Simulation summary

At the DFT (r2SCAN) level, YScIr [Pnma] shows a volume-normalised absorption cross-section of a small spherical particle in water over 400–700 nm of 14 μm²/μm³ and a volume-normalised absorption cross-section of a small spherical particle in water over 700–1350 nm of 5.7 μm²/μm³. At the DFT (r2SCAN) level, CaYAl6 [Pmm2] shows a volume-normalised absorption cross-section of a small spherical particle in water over 400–700 nm of 10 μm²/μm³ and a volume-normalised absorption cross-section of a small spherical particle in water over 700–1350 nm of 3.7 μm²/μm³. According to DFT (r2SCAN), CaHf4Ir5 [P4/mmm] has a volume-normalised absorption cross-section of a small spherical particle in water over 400–700 nm of 18 μm²/μm³ and a volume-normalised absorption cross-section of a small spherical particle in water over 700–1350 nm of 6.5 μm²/μm³. According to DFT (r2SCAN), ordered Hf0.375Zr0.625N [R-3m] has a volume-normalised absorption cross-section of a small spherical particle in water over 400–700 nm of 69 μm²/μm³ and a volume-normalised absorption cross-section of a small spherical particle in water over 700–1350 nm of 0.68 μm²/μm³. According to DFT (r2SCAN), Gd2YN3 [P-3m1] has a volume-normalised absorption cross-section of a small spherical particle in water over 400–700 nm of 10 μm²/μm³ and a volume-normalised absorption cross-section of a small spherical particle in water over 700–1350 nm of 4.1 μm²/μm³. At the DFT (r2SCAN) level, Y3Sc2In3 [Immm] shows a volume-normalised absorption cross-section of a small spherical particle in water over 400–700 nm of 16 μm²/μm³ and a volume-normalised absorption cross-section of a small spherical particle in water over 700–1350 nm of 4.9 μm²/μm³. According to DFT (r2SCAN), ScPd2Ag [P4/mmm] has a volume-normalised absorption cross-section of a small spherical particle in water over 400–700 nm of 10 μm²/μm³ and a volume-normalised absorption cross-section of a small spherical particle in water over 700–1350 nm of 2.8 μm²/μm³. According to r2SCAN+rVV10, Sc2Po3 [C2/m] has a volume-normalised absorption cross-section of a small spherical particle in water over 400–700 nm of 13 μm²/μm³ and a volume-normalised absorption cross-section of a small spherical particle in water over 700–1350 nm of 1.9 μm²/μm³. At the DFT (r2SCAN) level, LaYIn2 [Fm-3m] shows a volume-normalised absorption cross-section of a small spherical particle in water over 400–700 nm of 16 μm²/μm³ and a volume-normalised absorption cross-section of a small spherical particle in water over 700–1350 nm of 3.6 μm²/μm³. According to DFT (r2SCAN), Cu5Al2Si [I4/mmm] has a volume-normalised absorption cross-section of a small spherical particle in water over 400–700 nm of 17 μm²/μm³ and a volume-normalised absorption cross-section of a small spherical particle in water over 700–1350 nm of 3.1 μm²/μm³. According to DFT (r2SCAN), Y2Cu2Zn15 [R-3m] has a volume-normalised absorption cross-section of a small spherical particle in water over 400–700 nm of 13 μm²/μm³ and a volume-normalised absorption cross-section of a small spherical particle in water over 700–1350 nm of 4.7 μm²/μm³. According to DFT (r2SCAN), Mg5In2 [Cmcm] has a volume-normalised absorption cross-section of a small spherical particle in water over 400–700 nm of 6.2 μm²/μm³ and a volume-normalised absorption cross-section of a small spherical particle in water over 700–1350 nm of 2.0 μm²/μm³.